| formula | case | functional | remark | vertical level above valence band of Si (charge +1 to 0) [eV] | relaxation energy after the vertical transition (charge +1 to 0) [eV] | mass-weighted displacement ΔQ between the charge states (+1/0) [amu^½ Å] |
|---|---|---|---|---|---|---|
| Si DB backed by three Si atoms near the Si(001)/SiO₂ interface, interface model 3 | 0.9 angstroms inside the silicon from interface 2 | HSE | one site in one model; one charge is only metastable; this method failed its lab check | 0.11 | 0.23 | 2.1 |